Ag1 Ga6 (P4/mmm), neutral Ga vacancy (V(Ga)) (12-fold site), calculated in a cell of 28 atoms by DFT (LDA) → average DOS within approximately ±0.4 eV of the Fermi level 0.383 states/eV per atom
Ag1 Sc1 Zn2 (Fm-3m) by vdW-DF-cx → average DOS within approximately ±0.2 eV of the Fermi level 0.384 states/eV per atom, ⟨v_F⟩ 5.840 10⁵ m/s
Mn1 Ti1 V1 W1 (F-43m) by BLYP (remark: doubtful: it includes the strain energy of another functional's geometry) → ΔH_f -0.10 eV atom⁻¹
Ag2 F1 H2 I1 O1 (P21), neutral I vacancy (V(I)), calculated in a cell of 28 atoms by hybrid DFT (HSE06) → calculated gap between the highest occupied and lowest unoccupied levels 0.000 eV